Calculated properties

[a mean-field microkinetic model on rev-vdW-DF2 (worse than guessing on published processes)] thermal atomic layer deposition of MoSi2 from MoOCl4, followed by SiHCl3 and then H2, on the Si-terminated (112) surface of tetragonal MoSi2, doses: 10 Pa for 2 s then 100 Pa for 10 s then 100 Pa for 10 s, with 5 s purges (remark: this model missed its lab check; some by-products' volatility is assumed; saturation is unsure, as dense layers rebuild the surface; no growth of MoSi2, with solid SiO2 favoured; that may be false, as this functional puts deposition too far uphill): net Mo growth per cycle (300 °C) = 0.00 atoms/nm², net Si growth per cycle (300 °C) = 0.00 atoms/nm²
[r²SCAN] hexagonal GaN (P63mc) in which Zr substitutes for 1.39% of the Ga (dopant concentration 6.1×10²⁰ cm⁻³), without spin-orbit coupling, periodic arrangement of neutral dopant atoms, undoped bulk r2SCAN cell dimensions (remark: not checked against measurements): shift of the valence band edge on doping (aligned at the host's cores) = -0.046 eV, spectral weight kept by the valence band edge = 97 %, share of the valence band edge on Zr = 0.1 %, shift of the conduction band edge on doping (aligned at the host's cores) = -0.006 eV, spectral weight kept by the conduction band edge = 98 %, share of the conduction band edge on Zr = 0.3 %
[r²SCAN] PtAl (P213), interstitial N next to a vacancy of Al (remark: not checked against measurements; a lower pair with a displaced host atom isn't counted; only metastable, as the same atoms are lower as a pair): formation energy relative to that of N's most stable site (extreme Pt-rich limit, where a native defect costs no energy) = 0.53 eV, formation energy relative to that of N's most stable site (extreme Al-rich limit, where a native defect costs no energy) = 3.60 eV, formation energy relative to that of N's most stable site (chemical potentials midway between their two extremes) = 1.62 eV
[DD-RSH-CAM] ferroelectric LiNbO3 (R3c), Pd substitutional on Nb (remark: less sure for a partly filled d or f shell): transition level above valence band (+4/+2) = 1.97 eV, transition level below conduction band (+4/+2) = 4.22 eV, transition level above valence band (-1/-3) = 3.30 eV, transition level below conduction band (-1/-3) = 2.89 eV, transition level above valence band (-3/-4) = 5.36 eV, transition level below conduction band (-3/-4) = 0.83 eV